{"formula": "aluminium niobate (AlNbO4)", "sg": "P-4m2", "case": "same cell size and shape as ScNbO4", "xc": "rSCAN", "reciprocal of the direction-averaged inverse hole effective mass [m0]": 1.040}